Computed values

HfNbS4 (P-3m1), neutral Li interstitial, 24-atom cell, from the pure elements
functional: r2SCAN+D3(BJ)
defect formation energy: -2.1 eV

MoNbSSe3 (P3m1), neutral Nb vacancy, 24 atoms per supercell, pure elements as reference
functional: optB88-vdW
remark: doubtful: it includes the strain energy of another functional's geometry
defect formation energy: 3.5 eV

Sn4SSeTe2 (P2/m), neutral S-on-Te antisite (site 1 of 2), under -1.5% of biaxial strain in the (001) plane (on the ordered crystal's own axes), 32-atom cell, from the pure elements
functional: DFT-PBE
defect formation energy: -0.2 eV

Ge2Si (P3m1), neutral Si-on-Ge antisite defect (next to 3 Ge and 1 Si), +4.5% biaxial strain in the (0001) plane (cubic {111}), 24-atom supercell, Ge-rich conditions
functional: PET-OMAD-S (machine-learned potential)
defect formation energy: -0.1 eV

GeSi5N8 (I-4), neutral N vacancy (next to 1 Ge and 2 Si), 28-atom cell, from the pure elements
functional: DFT-r2SCAN
remark: doubtful: it includes the strain energy of another functional's geometry
defect formation energy: 4.7 eV

C2MoSi (R3m), neutral C-on-Mo antisite defect, 28 atoms per supercell, pure elements as reference
functional: MACE-MPA-0 (machine-learned potential)
defect formation energy: 2.8 eV

hafnium molybdenum nitride HfMoN2 (P-6m2), neutral Mo vacancy, 32 atoms per supercell, pure elements as reference
functional: PET-OMat-S (machine-learned potential)
defect formation energy: -0.2 eV

lead tin oxide PbSn3O8 (Cmmm), neutral Sn vacancy (site 1 of 2), 24 atoms per supercell, pure elements as reference
functional: vdW-DF-cx
defect formation energy: 11.6 eV

MnPt2Ni9 (P2/m), neutral Pt vacancy, 24-atom cell, from the pure elements
functional: DFT-r2SCAN
remark: doubtful: it includes the strain energy of another functional's geometry
defect formation energy: 2.0 eV

tungsten molybdenum silicide W3MoSi8 (Pmmm), neutral W vacancy (site 1 of 2), 24 atoms per supercell, pure elements as reference
functional: DFT-r2SCAN
remark: doubtful: it includes the strain energy of another functional's geometry
defect formation energy: 3.6 eV

tetragonal BaO3Ti, neutral Ba vacancy, 40 atoms per supercell, pure elements as reference
functional: WC
remark: doubtful: it includes the strain energy of another functional's geometry
defect formation energy: 9.5 eV

Ag3BrCl5Li3 (P3m1), neutral Li vacancy (site 1 of 3), 36 atoms per supercell, pure elements as reference
functional: DFT-PBEsol
defect formation energy: 3.3 eV

2H-WSe2 (P63/mmc), neutral W vacancy, 24-atom cell, W-rich
functional: PBE+D3(BJ)
defect formation energy: 4.8 eV

Sr-Mg-Bi compound SrMg2Bi2 (P-3m1), neutral Mg vacancy, 30 atoms per supercell, pure elements as reference
functional: DFT-PBEsol
defect formation energy: 2.0 eV

C6Ge2Pb3Si (P31m), neutral C-on-Ge antisite defect, 36 atoms per supercell, pure elements as reference
functional: MACE-MPA-0 (machine-learned potential)
defect formation energy: 3.3 eV

WTiC2 (R-3m), neutral W-on-Ti antisite, 28-atom cell, from the pure elements
functional: DFT-PBE
defect formation energy: 2.6 eV

WC-type NNb, neutral C in an interstitial position, 36-atom host supercell, Nb-rich regime
functional: DFT-PBEsol
defect formation energy: 5.3 eV

zirconium titanium silicide ZrTiSi4 (F222), neutral Ti-on-Zr antisite defect, 36 atoms per supercell, pure elements as reference
functional: SevenNet-0 (machine-learned potential)
defect formation energy: -0.1 eV

copper indium gallium oxide Cu2InGaO4 (P-3m1), neutral O vacancy (next to 1 Cu and 3 Ga), 32 atoms per supercell, pure elements as reference
functional: DFT-PBEsol
defect formation energy: 4.3 eV

zirconium molybdenum nitride ZrMoN2 (P-6m2), neutral Zr-on-Mo antisite defect, 36 atoms per supercell, pure elements as reference
functional: PW91
remark: doubtful: it includes the strain energy of another functional's geometry
defect formation energy: -2.5 eV

Ag3AsO4 (P-43n), neutral O self-interstitial, 32 atoms per supercell, pure elements as reference
functional: DFT-r2SCAN
defect formation energy: 1.6 eV

Ge7N16Si5 (P1), neutral N vacancy (site 16 of 16), 28 atoms per supercell, pure elements as reference
functional: DFT-PBE
remark: doubtful
defect formation energy: 3.5 eV

CGeSi2 (P3m1), neutral C vacancy (site 1 of 2), 32 atoms per supercell, pure elements as reference
functional: DFT-PBE
remark: doubtful
defect formation energy: -1.2 eV

Ge4SeSnTe4 (Cm), neutral Sn self-interstitial, 30 atoms per supercell, pure elements as reference
functional: rVV10
defect formation energy: 2.0 eV

palladium silicide Pd2Si (P31m), neutral Pd-on-Si antisite defect (site 1 of 2), 27-atom host supercell, Si-rich regime
functional: DFT-r2SCAN
remark: doubtful: it includes the strain energy of another functional's geometry
defect formation energy: 3.1 eV

Pt-Cu compound PtCu4 (R-3m), neutral Pt vacancy, 35-atom host supercell, Cu-rich regime
functional: DFT-r2SCAN
remark: doubtful: it includes the strain energy of another functional's geometry
defect formation energy: 0.5 eV

Ge2Si3Sn (P3m1), neutral Sn vacancy, biaxially strained by +1% in the (0001) plane (ordered-cell indices), supercell of 24 atoms, chemical potentials of the pure elements
functional: DFT (LDA)
remark: doubtful: it includes the strain energy of another functional's geometry
defect formation energy: 2.0 eV

ilmenite-type NaNbO3 (R-3), neutral Na vacancy, 40-atom cell, from the pure elements
functional: AM05
remark: doubtful: it includes the strain energy of another functional's geometry
defect formation energy: 5.1 eV

molybdenum sulfide MoS2, neutral S-on-Mo antisite defect in a sheet, -2.4% in-plane biaxial strain, 36-atom supercell, S-rich conditions
functional: DFT-PBEsol
remark: doubtful: it includes the strain energy of another functional's geometry
defect formation energy: 3.5 eV

delta-NW, neutral N vacancy, 36-atom host supercell, W-rich regime
functional: DFT-PBEsol
defect formation energy: -0.6 eV

1T-NbS2, neutral H in an interstitial position, 27-atom supercell at +1% equibiaxial strain parallel to (0001), Nb-rich growth conditions
functional: DFT-PBEsol
remark: doubtful: it includes the strain energy of another functional's geometry
defect formation energy: -0.1 eV

C (Fd-3m), neutral H interstitial, 54-atom cell, from the pure elements
functional: MACE-MPA-0 (machine-learned potential)
defect formation energy: 3.5 eV